Computed values

Crystal & Symmetry & Case & Theory & Remark & Result \\
\hline
an O vacancy in amorphous InGaZnO4 (cooled at 3 K/ps) & - & 168-atom sample no. 6, Fermi level at the conduction band minimum, against ½O2 & DD-PBE0 & a learned potential made the glass; not checked against measurements & E_f + Em (lowest formation energy, long-range migration barrier), q = +2 4.50 eV \\
amorphous hydrogenated silicon nitride (SiN:H) with 20 atomic percent hydrogen (simulation cell Si44N62H26) & - & one CH4 molecule, at one cell's bottleneck, in a ring of 9 Si and 9 N atoms, centred 1.23 Å from the nearest atom of the undisturbed glass, closest contact H to H 1.59 Å, at the transition state & r2SCAN+rVV10 & the glass is a bond-switching model & QTAIM charge of the molecule -0.04 e; longest intramolecular bond length 1.090 angstrom; largest atomic displacement u_max (glass atoms only) 1.02 angstrom; ΔE_strain of the amorphous host 1.11 eV \\
bare Cu(111) & - & SiH2I2 adsorbed on a full inhibitor layer of aniline (bound by aniline → C6H6N* + ½ H2; 5.4 per nm²), 1.48 nm² cell, gas at 10 Pa & transition-state theory on rev-vdW-DF2//r2SCAN+rVV10 & not checked against measurements; with estimated vibrations & log₁₀ of the equilibrium fractional surface coverage of the undissociated molecule at 400 °C, reactions excluded -11.6 \\
titanium disilicide & Fddd & Si-site C (C_Si), lattice parameters ordered a < b < c & GGA-PBEsol & not checked against measurements & relative formation energy of C (most stable site = 0) under extreme Ti-rich conditions, at which a native defect forms at no energy cost 0.34 eV; relative formation energy of C (most stable site = 0) under extreme Si-rich conditions, at which a native defect forms at no energy cost 2.11 eV; E_f − E_f,min for C sites at mid-range chemical potentials 1.23 eV \\
aqueous Si-N bond scission in Si(OH)3-N(SiH3)2 (a cluster representing silicon nitride) by HF in the presence of H3O⁺ & - & 3 more waters included explicitly, 1 mol dm⁻³ etchant with its components already associated, proceeds associatively & ωB97M-V/C-PCM//B3LYP-D4 & this method missed its lab check & ΔGRC relative to isolated reactants (T = 25 °C) 30.6 kJ/mol; first transition-state Gibbs energy referenced to infinitely separated reactants (silicon–fluorine bond formation and 2 hydrogen transfers, 25 °C) 46.1 kJ/mol; Gibbs energy of the addition intermediate at 25 °C measured from the isolated reactants 8.1 kJ/mol; Gibbs free energy change ΔG on going from the separated reactants to the second TS (Si–N scission) at 25 °C 12.8 kJ/mol; Gibbs free energy of the product complex relative to the separated reactants at 25 °C -47.5 kJ/mol \\
TiO2 (amorphous) & - & one Ne atom, static, min.-energy site, 1 cell, d(center–nearest atom) = 2.27 Å in pristine glass, min. contact d(Ne···O) = 2.43 Å & r2SCAN+rVV10 & a learned potential made the glass & net charge on the Ne atom by Bader partitioning -0.04 e; largest atomic displacement u_max (glass atoms only) 0.18 angstrom; ΔE_strain of the amorphous host 0.07 eV \\
Mo(110), with half a layer of O in threefold hollows (2×1) & - & S atom (in C6H13S; bonded to C, and to 3 Mo of the surface) of reacted HexSH (split into C6H13S (on Mo) and H (on Mo)), coverage 0.89 per nm² & r2SCAN ΔSCF on r2SCAN+rVV10 geometries & its lab check passed, but had no case like this; other products may be lower & S 2p3/2 binding energy (referenced to the Fermi level, calibrated to one measured line) 162.23 eV \\
LaF3(0001) facet & - & reaction La* + 3 F* + 2 NMe3(g) → La vacancy + LaF3(NMe3)2(g) at a top La atom (originally bonded to 9 F), 1.33 nm² surface cell & ωB97M-V//r2SCAN+rVV10 & not checked against measurements & energy change of the overall reaction per etched atom 4.39 eV \\
gaseous Zn(SiH3)2 & - & name: bis(silyl)zinc & binary-encounter-Bethe (BEB) theory on Hartree-Fock orbitals with an ωB97M-V threshold & not checked against measurements & electron-impact TICS at 70 eV 12.0 Å²; electron-impact TICS at 100 eV 11.2 Å²; electron-impact TICS at 200 eV 8.59 Å²; electron-impact TICS at 500 eV 5.06 Å²; electron-impact TICS at 1000 eV 3.12 Å² \\
Si–H bond-breaking reaction of the model silicon cluster SiH2(SiH3)-H with water in the aqueous phase & - & extra explicit H2O: 3, medium: pure water, path: associative, not the lowest found & DLPNO-CCSD(T)/CBS//B3LYP-D4 plus ωB97M-V/SMD solvation & this method missed its lab check & Gibbs free energy barrier at 25 °C (largest rise from the reactants or any preceding minimum) 145.5 kJ/mol \\
Cu_4/Si(100)-(2×1) with each dimer capped by one OH and one H, all OH groups lying along one side of the row & - & lowest total energy among the structures sampled, no cluster-surface reaction & HSE06+D3(BJ)//r2SCAN+rVV10 & the same calculation in r2SCAN+rVV10 missed its lab check; may include a change of the surface itself; an atom lies within the surface; rests on an intact structure that is metastable against reacting with the surface & binding energy per atom relative to free atoms (positive = bound) 2.36 eV; binding energy relative to separate adsorbed clusters of 2 and 2 atoms (positive if bound) 0.93 eV \\
surface reaction CH3C(O)CHCHC(CC)CC_ads → CH2C(O)CHCHC(CC)CC_ads + H_ads on single-crystal Ru(10-11) & - & - & RPBE//rev-vdW-DF2 & not checked against measurements & ΔE of reaction with adsorbates at infinite separation -0.28 eV \\